r²SCAN gives an O atom (bonded to 1 Ga and 3 Zn; 2.76 Å from the defect) at an O vacancy (charge +2; the missing O was bonded to 1 Ga and 2 Zn; nearest metals Zn at 2.1 Å, Zn at 2.3 Å, Ga at 2.9 Å, Zn at 3.1 Å and Zn at 3.2 Å) in amorphous In-Ga-Zn oxide (In:Ga:Zn = 1:1:4) (remark: not checked against measurements; a learned potential made the glass; without the cell's charged background, about 0.2 eV higher per unit of positive charge; with the core hole its sign may differ) an initial-state O 1s binding energy relative to the average for oxygen in the defect-free film of 0.38 eV and a change in the atom's initial-state O 1s binding energy on introducing the defect of 0.25 eV.